DFT results

Within EAM (force field), Al2CoFe [P4/mmm, #123] (P4/mmm order with 67% unlike pairs) is found to have an energy relative to the P4/mmm order with 33% unlike pairs of -2.806 meV/atom.

Within r2SCAN+rVV10, NbSr2AlO6 [I4/mmm, #139] (P4/mmm order with 100% unlike pairs) (remark: doubtful: it includes the strain energy of another functional's geometry) is found to have an energy relative to the P4/mmm order with 33% unlike pairs of -63.96 meV/atom.

Within MACE-MPA-0 (machine-learned potential), Ni2VTiSi4 [I4/mmm, #139] is found to have an energy relative to the P4/mmm order with 33% unlike pairs of -5.868 meV/atom.